Calculated properties

CrB-type HfAl (Cmcm), r2SCAN-relaxed structure, a < c < b
functional: r2SCAN + spin-orbit coupling + Boltzmann transport with a constant mean free path
remark: the same calculation in r2SCAN missed its lab check; so anisotropic that a polycrystal's value can lie far from the mean
ordinary weak-field Hall coefficient at 295 K (negative if electron-like) (field along a): 12.8 ×10⁻¹⁰ m³/C
ordinary weak-field Hall coefficient at 295 K (negative if electron-like) (field along b): 1.41 ×10⁻¹⁰ m³/C
ordinary weak-field Hall coefficient at 295 K (negative if electron-like) (field along c): 2.02 ×10⁻¹⁰ m³/C
ordinary weak-field Hall coefficient at 295 K (negative if electron-like) (averaged over directions): 5.40 ×10⁻¹⁰ m³/C